Relaxed structures from a DFT study of Al on Sc's site next to a vacancy of O in Sc2O3 (Ia-3)

They can include metastable forms, forms that only their symmetry keeps from distorting, and reference structures, such as a clean host or a free molecule. Many lattices were held, and may come from another functional. Learned potentials proposed many of the starting structures, and made any amorphous part.

A supercell with the defect (1 Al, 47 O and 31 Sc atoms, charge +1, net moment 1 μB), relaxed in r2SCAN:
79
Lattice="0 9.8337 0 0 0 -9.8337 -9.8337 0 0" pbc="T T T"
Sc -4.915 0.011 -9.831
Sc -2.46 2.091 -9.814
Sc -7.39 2.785 -9.814
Sc -7.313 7.714 -9.795
Al -0.075 0.154 -9.697
O -1.302 8.64 -9.004
O -6.297 1.292 -8.899
O -3.516 3.63 -8.889
O -8.437 6.235 -8.897
O -8.609 9.017 -8.669
O -0.861 1.359 -8.551
O -8.896 3.544 -8.542
O -1.283 5.907 -8.457
O -3.971 6.328 -8.549
O -5.875 8.448 -8.529
O -3.61 0.942 -8.438
O -6.214 3.973 -8.45
Sc -9.823 7.417 -7.786
Sc -4.913 2.471 -7.723
Sc -7.045 0.023 -7.397
Sc -7.726 4.931 -7.373
Sc -2.805 4.935 -7.38
Sc -2.088 9.831 -7.377
Sc -9.821 2.463 -7.017
Sc -4.921 7.372 -7.014
O -8.547 0.919 -6.301
O -1.285 3.975 -6.324
O -6.209 5.861 -6.302
O -3.624 8.897 -6.314
O -5.866 1.388 -6.216
O -3.975 3.534 -6.207
O -8.895 6.334 -6.218
O -0.93 8.452 -6.235
O -1.384 1.287 -5.863
O -8.436 3.625 -5.863
O -3.529 6.212 -5.856
O -6.335 8.555 -5.857
Sc -4.913 0 -4.92
Sc -0.002 0.004 -4.907
Sc -7.366 2.114 -4.919
Sc -2.46 2.807 -4.922
Sc -9.83 4.902 -4.936
Sc -4.917 4.917 -4.916
Sc -7.375 7.026 -4.907
Sc -2.471 7.736 -4.932
O -3.514 1.283 -3.968
O -6.299 3.621 -3.976
O -1.393 6.197 -3.991
O -8.447 8.541 -3.863
O -8.887 1.402 -3.61
O -0.943 3.505 -3.623
O -5.867 6.299 -3.622
O -3.978 8.442 -3.624
O -6.205 0.944 -3.515
O -3.622 3.979 -3.523
O -8.555 5.832 -3.537
O -1.291 8.885 -3.535
Sc -0.044 7.315 -2.876
Sc -4.898 2.465 -2.807
Sc -7.707 0.059 -2.462
Sc -7.028 4.896 -2.455
Sc -2.107 4.899 -2.461
Sc -2.795 9.816 -2.435
Sc -0.028 2.418 -2.074
Sc -4.925 7.365 -2.111
O -8.549 3.91 -1.391
O -3.606 5.867 -1.391
O -6.269 8.888 -1.372
O -1.247 0.818 -1.257
O -3.951 1.392 -1.284
O -5.866 3.503 -1.283
O -0.899 6.334 -1.299
O -1.393 3.611 -0.936
O -6.299 6.193 -0.937
O -3.563 8.545 -0.937
O -8.57 1.148 -0.834
Sc -9.825 4.918 -0.004
Sc -4.905 4.91 -0.002
Sc -2.444 7.061 -0.015

A supercell with the defect (1 Al, 47 O and 31 Sc atoms, charge +1, net moment 1 μB), relaxed in HSE06:
79
Lattice="0 9.8337 0 0 0 -9.8337 -9.8337 0 0" pbc="T T T"
Sc -4.916 0.011 -9.83
Sc -2.46 2.091 -9.817
Sc -7.388 2.787 -9.812
Sc -7.312 7.713 -9.793
Al -0.076 0.156 -9.694
O -1.302 8.637 -9
O -6.294 1.294 -8.895
O -3.517 3.629 -8.886
O -8.437 6.239 -8.895
O -8.607 9.013 -8.665
O -0.864 1.359 -8.549
O -8.894 3.549 -8.542
O -1.284 5.909 -8.461
O -3.968 6.325 -8.549
O -5.879 8.45 -8.527
O -3.609 0.944 -8.442
O -6.213 3.971 -8.45
Sc -9.825 7.416 -7.787
Sc -4.911 2.471 -7.721
Sc -7.044 0.025 -7.394
Sc -7.725 4.931 -7.373
Sc -2.804 4.934 -7.38
Sc -2.089 9.832 -7.377
Sc -9.82 2.464 -7.017
Sc -4.92 7.372 -7.015
O -8.545 0.923 -6.297
O -1.285 3.972 -6.321
O -6.209 5.864 -6.299
O -3.623 8.894 -6.312
O -5.868 1.387 -6.214
O -3.972 3.536 -6.207
O -8.892 6.33 -6.22
O -0.932 8.454 -6.238
O -1.382 1.288 -5.867
O -8.437 3.624 -5.866
O -3.53 6.213 -5.86
O -6.332 8.554 -5.86
Sc -4.913 0 -4.92
Sc -0.003 0.004 -4.909
Sc -7.366 2.116 -4.918
Sc -2.46 2.806 -4.921
Sc -9.83 4.901 -4.937
Sc -4.917 4.916 -4.916
Sc -7.374 7.025 -4.91
Sc -2.472 7.734 -4.934
O -3.516 1.283 -3.964
O -6.298 3.621 -3.972
O -1.393 6.196 -3.992
O -8.45 8.539 -3.867
O -8.885 1.398 -3.607
O -0.945 3.507 -3.621
O -5.869 6.297 -3.621
O -3.976 8.443 -3.624
O -6.205 0.946 -3.516
O -3.623 3.976 -3.526
O -8.554 5.835 -3.542
O -1.291 8.881 -3.54
Sc -0.044 7.313 -2.881
Sc -4.899 2.465 -2.805
Sc -7.707 0.057 -2.467
Sc -7.029 4.898 -2.455
Sc -2.108 4.898 -2.462
Sc -2.795 9.815 -2.436
Sc -0.026 2.42 -2.073
Sc -4.926 7.364 -2.112
O -8.547 3.91 -1.387
O -3.605 5.869 -1.391
O -6.275 8.885 -1.369
O -1.25 0.824 -1.257
O -3.949 1.389 -1.285
O -5.868 3.507 -1.283
O -0.902 6.33 -1.304
O -1.391 3.61 -0.94
O -6.296 6.195 -0.938
O -3.568 8.544 -0.939
O -8.569 1.152 -0.838
Sc -9.825 4.919 -0.005
Sc -4.905 4.91 -0.001
Sc -2.444 7.06 -0.018

A supercell with the defect (1 Al, 47 O and 31 Sc atoms, charge +1, net moment 1 μB), relaxed in PBEsol:
79
Lattice="0 9.8337 0 0 0 -9.8337 -9.8337 0 0" pbc="T T T"
Sc -4.915 0.013 -9.832
Sc -2.461 2.087 -9.817
Sc -7.388 2.793 -9.814
Sc -7.299 7.713 -9.779
Al -0.072 0.149 -9.702
O -1.307 8.633 -8.996
O -6.295 1.293 -8.896
O -3.519 3.629 -8.887
O -8.438 6.236 -8.894
O -8.602 9.006 -8.663
O -0.867 1.361 -8.549
O -8.895 3.548 -8.543
O -6.214 3.971 -8.452
O -1.283 5.907 -8.46
O -3.97 6.323 -8.549
O -5.868 8.453 -8.524
O -3.61 0.944 -8.443
Sc -9.825 7.414 -7.79
Sc -4.913 2.471 -7.728
Sc -7.038 0.024 -7.391
Sc -7.731 4.93 -7.373
Sc -2.811 4.934 -7.381
Sc -2.083 9.832 -7.376
Sc -9.822 2.462 -7.013
Sc -4.919 7.371 -7.006
O -8.546 0.922 -6.297
O -1.287 3.971 -6.322
O -6.21 5.863 -6.298
O -3.624 8.896 -6.31
O -5.868 1.386 -6.216
O -3.974 3.537 -6.208
O -8.894 6.327 -6.219
O -0.931 8.454 -6.235
O -1.382 1.287 -5.865
O -8.438 3.623 -5.867
O -3.532 6.213 -5.859
O -6.331 8.554 -5.858
Sc -4.913 0 -4.92
Sc -0.002 0.003 -4.907
Sc -7.367 2.11 -4.92
Sc -2.46 2.812 -4.922
Sc -9.83 4.899 -4.939
Sc -4.919 4.917 -4.916
Sc -7.377 7.02 -4.907
Sc -2.473 7.742 -4.934
O -3.519 1.285 -3.966
O -6.298 3.622 -3.974
O -1.395 6.194 -3.995
O -8.451 8.538 -3.856
O -8.885 1.4 -3.612
O -0.945 3.509 -3.623
O -5.87 6.297 -3.621
O -3.979 8.445 -3.625
O -6.205 0.947 -3.519
O -3.623 3.978 -3.527
O -8.556 5.831 -3.543
O -1.295 8.88 -3.542
Sc -0.053 7.306 -2.89
Sc -4.899 2.467 -2.813
Sc -7.706 0.063 -2.468
Sc -7.024 4.898 -2.455
Sc -2.104 4.898 -2.462
Sc -2.802 9.817 -2.438
Sc -0.026 2.422 -2.071
Sc -4.926 7.365 -2.105
O -8.548 3.911 -1.388
O -3.607 5.869 -1.39
O -6.273 8.884 -1.366
O -1.252 0.83 -1.265
O -3.951 1.39 -1.286
O -5.867 3.509 -1.284
O -0.904 6.329 -1.305
O -1.39 3.613 -0.939
O -6.295 6.194 -0.937
O -3.565 8.545 -0.94
O -8.562 1.154 -0.845
Sc -9.824 4.919 -0.006
Sc -4.905 4.91 -0.002
Sc -2.446 7.054 -0.016

A supercell with the defect (1 Al, 47 O and 31 Sc atoms, charge +1, net moment 1 μB), relaxed in RPBE:
79
Lattice="0 9.8337 0 0 0 -9.8337 -9.8337 0 0" pbc="T T T"
Sc -4.917 0.009 -9.831
Sc -2.459 2.089 -9.814
Sc -7.392 2.784 -9.816
Sc -7.322 7.718 -9.804
Al -0.071 0.144 -9.709
O -1.31 8.638 -9.011
O -6.305 1.287 -8.903
O -3.507 3.632 -8.892
O -8.431 6.232 -8.903
O -8.611 9.013 -8.663
O -0.858 1.366 -8.558
O -3.975 6.335 -8.553
O -8.9 3.537 -8.545
O -5.877 8.436 -8.535
O -3.614 0.937 -8.433
O -6.211 3.976 -8.442
O -1.28 5.903 -8.444
Sc -9.821 7.415 -7.787
Sc -4.913 2.469 -7.723
Sc -7.047 0.019 -7.397
Sc -7.726 4.931 -7.373
Sc -2.805 4.934 -7.379
Sc -2.086 9.829 -7.379
Sc -9.822 2.462 -7.017
Sc -4.922 7.371 -7.014
O -8.551 0.912 -6.308
O -1.281 3.978 -6.33
O -6.205 5.858 -6.308
O -3.628 8.899 -6.323
O -5.864 1.393 -6.213
O -3.979 3.524 -6.203
O -8.897 6.342 -6.214
O -0.925 8.443 -6.232
O -1.393 1.282 -5.862
O -8.428 3.628 -5.86
O -3.519 6.208 -5.852
O -6.346 8.559 -5.855
Sc -4.914 0 -4.921
Sc -0.001 0.002 -4.906
Sc -7.366 2.112 -4.919
Sc -2.459 2.808 -4.922
Sc -9.83 4.905 -4.934
Sc -4.918 4.917 -4.915
Sc -7.376 7.027 -4.905
Sc -2.469 7.736 -4.931
O -3.506 1.279 -3.97
O -6.307 3.624 -3.978
O -1.398 6.199 -3.987
O -8.438 8.542 -3.857
O -8.892 1.409 -3.615
O -0.938 3.5 -3.626
O -5.863 6.306 -3.626
O -3.982 8.434 -3.629
O -6.201 0.94 -3.505
O -3.624 3.984 -3.515
O -8.558 5.833 -3.524
O -1.285 8.889 -3.526
Sc -0.039 7.325 -2.861
Sc -4.898 2.465 -2.807
Sc -7.712 0.06 -2.458
Sc -7.03 4.895 -2.455
Sc -2.105 4.902 -2.461
Sc -2.796 9.816 -2.436
Sc -0.031 2.419 -2.076
Sc -4.927 7.364 -2.11
O -8.553 3.911 -1.4
O -3.608 5.865 -1.398
O -6.271 8.886 -1.382
O -1.242 0.813 -1.274
O -3.953 1.399 -1.281
O -5.863 3.494 -1.278
O -0.886 6.352 -1.285
O -1.402 3.617 -0.934
O -6.311 6.189 -0.936
O -3.559 8.547 -0.933
O -8.556 1.145 -0.834
Sc -9.825 4.917 -0.003
Sc -4.906 4.909 -0.002
Sc -2.444 7.061 -0.012
